Compound, Symmetry, System, Method, Remark, Result
orthorhombic K₂Zn₂Ga₇P₉, Imm2, -, r²SCAN+rVV10, -, mean atomic volume 21.4 Å³ per atom
Tl2W3O12, Pbcn, -, r²SCAN+U, -, mass density 5.74 g/cc; formation energy ΔEcp relative to the most competing phases 73 meV per atom
rhombohedral Ca₄Fe₁₄O₂₅, R32, -, r²SCAN+U, -, B0 160 GPa
rhombohedral Zn₈Al₈BiAs₇S₈, R3m, (0001) facet, DFT-r2SCAN, may be polar, surface energy γ 0.83 J/m2
tetragonal Pd₂AlO₆, P4₂/mnm, (210) facet, DFT-r2SCAN, -, surface energy γ 1.53 J/m2
triclinic W₂O₅, P1̄, -, DFT-HSE06, -, calculated energy gap 0.00 eV
Sc4As3, I-43d, -, DFT-r2SCAN, -, calculated energy gap 0.00 eV
tetragonal AcCo₂Si₂, I4/mmm, -, DFT-r2SCAN, the magnetic order is undecided, total magnetic moment per atom 0.00 Bohr magnetons per atom
Ga3BO6, Pnma, (101) surface, DFT-r2SCAN, -, IP 7.29 eV
TiVAl2, I4/mmm, -, DFT-PBEsol, -, E_form -0.30 eV/atom
orthorhombic InAl₄N₅, Cmc2₁, (010) facet, DFT-r2SCAN, -, surface energy γ 2.13 J/m2
monoclinic SnAs₂O₇, C2, -, DFT-r2SCAN, -, r2SCAN electronic dielectric constant 3.22